DFT results

r2SCAN+rVV10 run on Y4AsTeSe2 (space group P2/m) (remark: metallic, and in good metals electrons carry most of the heat) finished: bulk over shear modulus = 1.74, longitudinal sound speed = 4.84 km/s, transverse sound speed = 2.76 km/s, mean sound speed = 3.07 km/s, Debye temperature = 312 K, minimum lattice thermal conductivity = 0.67 W/(m K)